First-principles data

* O vacancy with added N near the amorphous SiO2/amorphous InGaZnO4 interface, d_int = 6.3 Å (in a-InGaZnO4, from interface #2): HSE06 hybrid DFT (remark: one site in one model; the glass itself may hold the carrier; includes a wider rearrangement of the stack; this method missed its lab check) ε(+2/-1) − E_VBM, a-InGaZnO4 2.29 eV